Calculated properties

Compound & Case & Functional & Remark & Result \\
\hline
bare TiC(100) & ordered monolayer of the phosphonic acid C4H11O3P (R-PO(OH)2 → RPO3H* + ½ H2, R = butyl), 3.06 molecules per nm², 2 per cell & rev-vdW-DF2 & this kind of calculation missed its lab check & monolayer thickness (from the uncoated surface's top atom to the molecules', not counting H) 5.7 Å \\
monoclinic hafnia & nearest-neighbor V_{O}–V_{O} pair, on O bonded to 4 Hf at 2.20 Å on average and O bonded to 4 Hf at 2.20 Å on average, magnetization 1 μB per cell at charge -1 and 0 μB per cell at charge -2 & HSE06 & the spin is unsure; the host also self-traps holes; such energies were too low in their lab check & vertical emission energy if radiative (hole capture at charge -2) 4.68 eV \\
amorphous Ga-Zn oxide (Ga:Zn = 2:1) & O atom (bonded to 2 Ga and 1 Zn; to 3 Ga and 1 Zn without the defect; 3.01 Å from the defect) at interstitial H (charge +1; as a hydroxyl; nearest metals Zn at 2.4 Å, Zn at 2.5 Å, Ga at 2.6 Å, Zn at 2.7 Å and Ga at 3.0 Å) & r2SCAN & not checked against measurements; a learned potential made the glass; includes a lasting rearrangement of the glass; without the cell's charged background, about 0.2 eV higher per unit of positive charge; with the core hole its sign may differ & initial-state O 1s binding-energy shift (relative to its element's mean in the defect-free film) -0.04 eV; initial-state O 1s binding-energy shift (relative to the same atom without the defect) -0.48 eV \\
aqueous conversion of [Bi(C2H4NO2)2(H2O)4]⁺ (square antiprismatic, singlet, ligand bound by 2 amine N and 2 carboxyl O) to [Bi(C2H4NO2)(C2H5NO2)(OH)(H2O)3]⁺ (pentagonal bipyramidal, singlet, ligand bound by 1 amine N and 2 carboxyl O, protonated at amine N) & balanced by liquid water; ligand, in any protonation state: glycinate & ωB97M-V/SMD//B3LYP-D4 with 12 explicit outer waters and a learned potential's vibrations & not checked against measurements; unsure by about 10 kJ/mol & standard Gibbs energy change at 25 °C 12.0 kJ/mol \\